DFT results

Compound	Case	Functional	Remark	Length of the Cl–Mo bond [Å]	Vertical offset Δz from the highest non-H atom of the pre-adsorption surface [Å]
Mo(110) surface with a 1/2 ML (2×1) oxygen overlayer in threefold sites	Cl atom (bonded to Mo; one of 3 alike) of intact adsorbed MoOCl4, surface concentration Γ = 0.89 nm⁻²	r²SCAN+rVV10	partly dissociated, with a bond stretched by over 18%; at best metastable, as a reacted form is lower	2.26	3.2